DFT results

[r2SCAN] Ir2CrAl (space group P4/mmm, #123): mean interband ε″ (800–2500 nm) = 35
[r2SCAN] LaPd3As2 (space group C2/m, #12): 4s orbital population per As atom (occupied states) = 1.6, arsenic 4s band centre (filled states only, Fermi level at zero) = -11.71 eV, 4p orbital population per As atom (occupied states) = 3.6, arsenic 4p band centre (filled states only, Fermi level at zero) = -3.94 eV
[r2SCAN] LaPtSnSi (space group P21/m): real permittivity ε′ at 633 nm = 4.7, imaginary dielectric function ε2(633 nm) = 17
[r2SCAN] BaCe2PdS5 (space group I4/mcm, #140): E_f = -1.9 eV/atom
[r2SCAN+U] CeYbAl2O6 (space group Imm2): DOS at the Fermi level = 0.93 per eV per atom
[r2SCAN] Sr2Pd3Ge2 (space group C2/m, #12): 46 component of the elastic stiffness tensor in Voigt notation = -0.9 GPa
[r2SCAN] Ca3ZnGa (space group Cmcm, #63): wavelength of the dip in reflectivity = 450 nm, reflectance R(λ_dip) = 48 %
[r2SCAN+rVV10 shifted to the HSE06 gap] C4H4ON2S (space group P-1, #2): index of refraction at 589 nm along a principal axis tilted 38° from a = 1.58, index of refraction at 34° to the b-axis for a wavelength of 589 nm = 1.99, refractive index at 39° from [001] at a wavelength of 589 nm = 2.26